1. trigonal HfPt₄Se₉Te (P3m1), (0001) plane strained biaxially by +0.8%: HSE06+D3(BJ) calculated bandgap 0.0 eV